Computed values

r2SCAN meta-GGA run on ullmannite-type BiIrTe finished: formation energy per atom = -0.29 eV per atom
HSE06 hybrid DFT run on Sr4Cu2O7 (P21/c) finished: formation energy per atom = -1.94 eV per atom
r2SCAN meta-GGA run on Fe₃CoAl₄ (P4/mmm), treated as non-magnetic finished: formation energy per atom = -0.19 eV per atom
r²SCANh run on Mn₃TeO₆ (R-3) finished: formation energy per atom = -1.77 eV per atom
r²SCAN+U run on MgNiAs₂O₇ (P2₁/c) finished: formation energy per atom = -1.77 eV per atom
HSE06 hybrid DFT run on 3C-SiC finished: formation energy per atom = -0.28 eV per atom; vs measured: formation enthalpy = -0.338 eV/atom (β, cubic, 298 K)
r2SCAN meta-GGA run on BaCd₂O₃ (Imm2) finished: formation energy per atom = -1.77 eV per atom
r2SCAN meta-GGA run on Cu₂GaAlSeS₃ (P1) finished: formation energy per atom = -0.80 eV per atom